Calculated properties

| formula | space group | case | functional | result |
|---|---|---|---|---|
| hexagonal Co3Ta | P63/mmc | (0001) surface, film 4.1 angstroms in thickness | HSE06 hybrid DFT | magnetic moment 0.71 μB per atom |
| Br5PRb2 | - | (100) thin film, ≈12-Å-thick layer, indices in the ordered crystal's lattice basis | HSE12s | computed band gap 3.06 eV |
| hexagonal Ni7V | P-6m2 | neutral vanadium-on-Ni antisite (site 1 of 3), 24-atom supercell | r2SCAN meta-GGA | density of states within about 0.4 eV of the Fermi level 1.208 states/eV per atom |
| Mg4VN4 | P-43m | - | DFT (PBEsol) | lattice constant a 4.777 Å |
| tetragonal BiGaSn2 | I-42d | (110) surface, film 9.1 angstroms in thickness | MACE-MPA-0 (machine-learned potential) | surface energy 0.39 J/m² |
| monoclinic Co2In2La3Y | Cm | - | DFT (PBEsol) | formation energy -0.29 eV per atom |
| low-temperature orthorhombic CuLa2O4 | - | Cl at the O position (Cl_O) (6-fold site), 1 out of 16 | vdW-DF2 | density of states within about 0.4 eV of the Fermi level 0.137 states/eV per atom |
| tetragonal O6Rh2W | P42/mnm | (001) surface, film 9.0 angstroms in thickness | DFT (PBEsol) | work function 4.45 eV |